{"compound": "η′-Cu6Sn5(1 1 2)", "method": "RPBE", "RPBE ΔE_ads(*C) [eV]": 3.69}
{"compound": "Fe5Co2", "space_group": "R-3m", "system": "(11-20) surface", "method": "RPBE", "RPBE ΔE_ads(*C) [eV]": 1.52}
{"compound": "Mn3Al2Ge(1 3 1)", "space_group": "Cmmm", "method": "RPBE", "RPBE ΔE_ads(*C) [eV]": 2.34}
{"compound": "NiP(0 1 0)", "space_group": "Pbca", "method": "RPBE", "RPBE ΔE_ads(*C) [eV]": 3.474, "RPBE-calculated adsorption energy E_ads for CH3 [eV]": 0.36, "RPBE ΔΔE_ads (C − CH3) [eV]": 3.11}
{"compound": "WC-type MoN", "space_group": "P-6m2", "system": "(10-10) surface", "method": "RPBE", "RPBE ΔE_ads(*C) [eV]": 2.47}
{"compound": "CuGa3As2Te2(0 0 1)", "space_group": "P-4m2", "method": "RPBE", "RPBE ΔE_ads(*C) [eV]": 5.16}
{"compound": "Pt3PbP", "space_group": "P4/nmm", "method": "RPBE", "remark": "+2.02 eV on another face", "RPBE ΔE_ads(*C) [eV]": 2.42}
{"compound": "ordered Hf0.75Ti0.25C(01-18)", "space_group": "R-3m", "method": "RPBE", "RPBE ΔE_ads(*C) [eV]": 1.32}
{"compound": "Zr2TcCo(1 1 0)", "space_group": "Fm-3m", "system": "slab: large", "method": "RPBE", "RPBE ΔE_ads(*C) [eV]": 0.83, "RPBE ΔE_ads(*O) [eV]": -2.07, "carbon adsorption energy minus oxygen adsorption energy calculated with the RPBE functional [eV]": 2.898}
{"compound": "Ga2Te5(1 0 0)", "space_group": "I4/m", "method": "RPBE", "remark": "relaxed again to an a axis 6% longer than its try's", "RPBE ΔE_ads(*C) [eV]": 4.84}
{"compound": "VIr2Al8(1 2 3)", "space_group": "Immm", "method": "RPBE", "RPBE ΔE_ads(*C) [eV]": 1.833, "RPBE-calculated adsorption energy E_ads for CH3 [eV]": 0.51, "RPBE ΔΔE_ads (C − CH3) [eV]": 1.32}
{"compound": "NiMn2S4(1 1 0)", "space_group": "Imma", "method": "RPBE", "RPBE ΔE_ads(*C) [eV]": 3.02}
{"compound": "PdAsSe(1 0 0)", "space_group": "P213", "system": "slab: large", "method": "RPBE", "RPBE ΔE_ads(*C) [eV]": 4.25, "RPBE-calculated adsorption energy E_ads for CH3 [eV]": 0.67, "RPBE ΔΔE_ads (C − CH3) [eV]": 3.59}
{"compound": "C15 ZrW2", "method": "RPBE", "remark": "−0.06 eV and +0.81 eV on other faces", "RPBE ΔE_ads(*C) [eV]": 0.19}
{"compound": "Cd2Ge2As3P", "space_group": "C2", "method": "RPBE", "RPBE ΔE_ads(*C) [eV]": 3.46}
{"compound": "B2 MnNi(1 1 0)", "space_group": "Pm-3m", "system": "slab: large", "method": "RPBE", "RPBE ΔE_ads(*C) [eV]": 2.06, "RPBE ΔE_ads(*O) [eV]": -0.46, "carbon adsorption energy minus oxygen adsorption energy calculated with the RPBE functional [eV]": 2.52}
{"compound": "marcasite-type CuSe2(0 1 0)", "method": "RPBE", "RPBE ΔE_ads(*C) [eV]": 3.91}
{"compound": "PuTl7", "space_group": "Fm-3m", "system": "(111) surface", "method": "RPBE", "remark": "relaxed again to a volume 9% larger than its try's", "RPBE ΔE_ads(*C) [eV]": 3.83}
{"compound": "Ca2Ni6P3(10-10)", "space_group": "P-62m", "method": "RPBE", "RPBE ΔE_ads(*C) [eV]": 2.31}
{"compound": "gamma-MoC(10-10)", "space_group": "P-6m2", "method": "RPBE", "RPBE ΔE_ads(*C) [eV]": 0.47}
{"compound": "Sc2CoSn6(0 1 0)", "space_group": "Cmmm", "method": "RPBE", "RPBE ΔE_ads(*C) [eV]": 2.39}
{"compound": "Zn4Te3Se", "space_group": "I-42m", "system": "(102) surface", "method": "RPBE", "remark": "relaxed again to a volume 9% larger than its try's", "RPBE ΔE_ads(*C) [eV]": 5.00}
{"compound": "MgPd6Sb(1 0 0)", "space_group": "Fm-3m", "system": "slab: large", "method": "RPBE", "RPBE ΔE_ads(*C) [eV]": 1.65}
{"compound": "LiBaP(10-10)", "space_group": "P63/mmc", "method": "RPBE", "RPBE ΔE_ads(*C) [eV]": 3.66}